{"compound": "tetragonal Bi2O2Te", "space_group": "I4/mmm", "system": "ε_biax = -0.8% in the (110) plane", "method": "LDA (VWN)", "density of states within about 0.2 eV of the Fermi level [states/eV per atom]": 0.064}
{"compound": "InAlO3", "space_group": "Pm-3m", "method": "LDA", "density of states within about 0.2 eV of the Fermi level [states/eV per atom]": 0.284}